Computed values

When Li₂PbGeS₄ (I4̄2m) (gap: own, wavelength: 193, period: 100, width: 30, height: 150) is calculated with Meep, on r²SCAN+rVV10, the wire-grid extinction ratio at 193 nm is 32.3 dB and the wire-grid transmittance at 193 nm is 26 %.
When gamma-ZrH (100) is calculated with r²SCAN, the surface energy is 1.88 J/m².